Computed values

compound, space group, functional, result
Sc18Hf4Zn41, P1, r2SCAN, ΔHf -0.4 eV atom⁻¹
LiB6C, #38, r2SCAN+rVV10, mean atomic volume 8 Å3/atom